Within r2SCAN molecular dynamics, one impact of a neutral 50 eV Ar atom on unhydroxylated α-quartz SiO₂(0001) terminated by siloxane bridges (incident along the normal, aimed at a point 0.1 Å from the highest Si atom, on a line that passes 1.57 Å from O at the top and 1.51 Å from O 0.1 Å below the top, slab at 0 K) (remark: one trajectory, not a mean) is found to have a kinetic energy of the atoms that stay (at the run's end, after 379 fs) of 7.89 eV, a gain in potential energy (at the run's end, after 379 fs) of 13.40 eV and an energy carried off by the damping that stands for the surrounding solid (at the run's end, after 379 fs) of 26.87 eV.
Within HSE, the Bi–Si complex (Bi_Si–Siᵢ) in silicon-I (charge 0, spin 1/2, about Cs symmetry, nucleus: Si with 4 Si at 2.29 to 2.45 Å and 1 Bi at 3.06 Å, part of the defect, 3.06 Å from the atom with the most spin) (remark: the isotropic part lacks core polarization) is found to have an isotropic ²⁹Si hyperfine coupling a of -11.5 MHz and an axial ²⁹Si hyperfine coupling b (A∥ = a + 2b) of -7.51 MHz.